- (112̄0) BeZn₂Se₂Te surface (space group P3m1), 4.0 Å film: r2SCAN surface energy per unit area 0.33 J m⁻²